{"compound": "Ga2 Mg1 N4 Si1", "space_group": "I-42m, tetragonal", "method": "a model fitted to full electron-phonon transport (PBEsol, on bands fitted to HSE06's)", "maximum n-type power factor (direction-averaged, from a model fitted to full matrix elements) [μW/(cm K²)]": 12}
{"compound": "Bi4 O19 Ru6", "space_group": "P1, triclinic", "method": "r2SCAN", "modulus of rigidity [GPa]": 48, "E [GPa]": 121}
{"compound": "F2 O9 Pb2 Ti4", "space_group": "C2/m, monoclinic", "method": "r2SCAN's bands fitted to HSE06's (with spin-orbit coupling)", "band gap used in the calculation (HSE06 with spin-orbit coupling) [eV]": 3.69}
{"compound": "W3Al", "space_group": "Pm-3n", "method": "r2SCAN", "E_f [eV atom⁻¹]": -0.08}
{"compound": "K2TiHF7", "space_group": "P21/m", "system": "(010) surface", "method": "r2SCAN+U+rVV10", "E_surf [J/m^2]": 0.30}
{"compound": "Mo1 W4", "space_group": "I4/m, tetragonal", "method": "r2SCAN", "calculated bandgap [eV]": 0.00}
{"compound": "Ag3Mg2SbO6", "space_group": "R-3c", "system": "(11-20) surface", "method": "r2SCAN", "E_surf [J/m^2]": 1.06}
{"compound": "PbSb2O6-type CaSb₂O₆", "space_group": "P-31m, trigonal", "system": "temperature: 300", "method": "Boltzmann equation in the hybrid HSE06", "mean phonon thermal conductivity at 300 K from Boltzmann transport with the HSE06 hybrid functional [W/m·K]": 12.95, "κL along the lowest-κ direction at 300 K (HSE06, BTE) [W/m·K]": 5.73, "lattice thermal conductivity anisotropy ratio κ_max/κ_min at 300 K (BTE, HSE06)": 2.89, "HSE06-BTE average phonon linewidth normalized by frequency at 300 K [%]": 0.84, "relative coherence contribution to the lattice thermal conductivity at 300 K (BTE, HSE06) [%]": 1.62}
{"compound": "S1 Se1 Sn2", "space_group": "P2₁/m, monoclinic", "method": "HSE06 with spin-orbit coupling", "HSE06 direct–fundamental gap difference including SOC [eV]": 0.17, "HSE06 energy gap without minus with spin-orbit interaction [eV]": 0.02}
{"compound": "Al6 Mo1 Zr1(113) surface", "space_group": "P4/mmm, tetragonal", "method": "r2SCAN", "E_surf [J/m^2]": 1.72}
{"compound": "In4GeSb2Te", "space_group": "I-42m", "method": "r2SCAN", "magnetic moment per atom [μB/atom]": 0.00}
{"compound": "La3 P1 Te2", "space_group": "C2/m, monoclinic", "method": "r2SCAN", "magnetic moment per atom [μB/atom]": 0.00}